DFT results

Formula, Space group, System, Theory, Result
Fe5Ge, "P-3m1, #164", -, HSE06 hybrid DFT, average DOS within approximately ±0.2 eV of the Fermi level 0.199 states/eV per atom; spin polarisation of the electronic states near the Fermi level 17.33 %; Voigt–Reuss–Hill shear modulus 65.71 GPa; Young's modulus E in the Hill approximation 171.8 GPa; C11 275.8 GPa; C12 104.1 GPa
Hf3NbC4, "Pm-3m, #221", -, LAK, average DOS within approximately ±0.2 eV of the Fermi level 0.173 states/eV per atom
AgScO2, "R-3m, #166", -, WC, average DOS within approximately ±0.2 eV of the Fermi level 0.893 states/eV per atom; mean Fermi velocity ⟨vF⟩ 1.843 10⁵ m/s
β1-Cu3Al, "Fm-3m, #225", "ε_biax = +2% in the (111) plane, all other strains zero", MGGAC, average DOS within approximately ±0.2 eV of the Fermi level 0.263 states/eV per atom; mean Fermi velocity ⟨vF⟩ 12.07 10⁵ m/s
Ti3S4Se2, "Cm, #8", -, r2SCAN meta-GGA, average DOS within approximately ±0.2 eV of the Fermi level 0.135 states/eV per atom
TiAuAl2, "P4/mmm, #123", -, MS-PBEl, average DOS within approximately ±0.2 eV of the Fermi level 0.444 states/eV per atom; mean Fermi velocity ⟨vF⟩ 5.251 10⁵ m/s
L12 Pt3In, Pm-3m, +0.75% uniaxial strain along [111], optB88-vdW, average DOS within approximately ±0.2 eV of the Fermi level 0.816 states/eV per atom; mean Fermi velocity ⟨vF⟩ 3.728 10⁵ m/s; E_strained − E_unstrained 0.627 meV per atom; uniaxial stress (tension positive) 1.515 GPa
ReMoS3Te, "P3m1, #156", -, LDA (VWN), average DOS within approximately ±0.2 eV of the Fermi level 0.391 states/eV per atom